Simulation summary

Pd₅Si₂ (C2/c, monoclinic), under 2 GPa | PBEsol | average DOS within approximately ±0.4 eV of the Fermi level: 0.327 states/eV per atom